Simulation summary

formula  method  remark  static relative permittivity
amorphous Si52La40Zr8 oxynitride with 12% N  r²SCAN  a learned potential made the glass  14.1